Calculations on tetragonal PbCaSrSe3 (I4mm) (temperature: 600, bands: hse06, carriers: electrons, doping: 19) with phonons at Γ and the response to a field (r2SCAN+rVV10) yield a static relative permittivity supplied to AMSET of 32.5 and an effective energy of the polar optical phonons of 20 meV. Calculations on orthorhombic SnAs2 (Pbam) (temperature: 300) with Boltzmann equation in r2SCAN+rVV10 yield an orientation-averaged phonon thermal conductivity at 300 K from r²SCAN Boltzmann transport calculations of 6.81 W/(m K), a lattice contribution to the thermal conductivity along the least conducting axis at 300 K, calculated by solving the BTE with the r²SCAN functional of 1.20 W/(m K), a max-to-min anisotropy ratio of the phonon thermal conductivity at 300 K from r²SCAN BTE calculations of 13.91, a ⟨Γ/ω⟩ (phonon BTE, r2SCAN, 300 K) of 0.57 % and a relative coherence contribution to the lattice thermal conductivity at 300 K (BTE, r2SCAN) of 0.96 %. With r2SCAN+rVV10, we obtain for rhombohedral Bi3In (R-3m) a net magnetization of 0.00 μB per atom. Calculations on NiCmO3 (Pnma) with r²SCAN yield a ρ_calc of 10.65 g/cm3, an energy relative to competing phases of -44 meV per atom, an atomisation energy per atom of 5.75 eV atom⁻¹ and a total density of states (TDOS) at E_F of 0.13 per eV per atom.